Calculated properties

Calculations on a t-ZrO₂ (101) slab in vacuum (P42/nmc, 6 cation layers) (Miller indices referred to the 3.6 × 3.6 × 5.2 Å cell, unpassivated, 1 Y_Zr + 1 H_i per 45 Å² surface cell, dopants in the outermost cation layer) with one-shot HSE06 on r2SCAN+rVV10 orbitals and geometries (remark: the same calculation in r2SCAN+rVV10 missed its lab check; the doped film is only metastable with the dopants in the middle) yield an Y seg. energy vs. mid-slab position (favourable when negative) of -1.961 eV per Y.